derived from G0W0@HSE06 predicts that SiAs9 in C2/m (start: HSE06) has a band gap increase from HSE06 to G0W0 of 0.53 eV.